Simulation summary

According to optB88-vdW//rev-vdW-DF2, an adlayer of AlF on Rh(111) (1.01 nm² cell) (remark: not checked against measurements; lies above a mixture of thinner and denser layers in rev-vdW-DF2) has a coverage-averaged adsorption energy at 4.0/nm², per adsorbate, negative when stable of -3.41 eV, a coverage-averaged adsorption energy at 6.0/nm², per adsorbate, negative when stable of -3.36 eV and a coverage-averaged adsorption energy at 9.9/nm², per adsorbate, negative when stable of -3.38 eV.
According to rev-vdW-DF2, NH3 adlayer on the Cu(111) surface (periodic surface cell of 0.9 square nanometres) (remark: at best metastable in rev-vdW-DF2) has a coverage-averaged adsorption energy at 5.5/nm², per adsorbate, negative when stable of -0.37 eV.
At the RPBE//rev-vdW-DF2 level, the NO/ZrSi2(021) adlayer (Si-terminated substrate, axes c < a < b) (periodic surface cell of 0.92 square nanometres) (remark: not checked against measurements; lies above a mixture of thinner and denser layers in rev-vdW-DF2) shows a coverage-averaged adsorption energy at 3.3/nm², per adsorbate, negative when stable of -1.58 eV.
According to rev-vdW-DF2, AlF adlayer on Al-terminated Al3Ta(110) (periodic surface cell of 1.4 square nanometres) (remark: not checked against measurements; lies above a mixture of thinner and denser layers in rev-vdW-DF2) has a coverage-averaged adsorption energy at 2.2/nm², per adsorbate, negative when stable of -1.66 eV and a coverage-averaged adsorption energy at 4.3/nm², per adsorbate, negative when stable of -1.73 eV.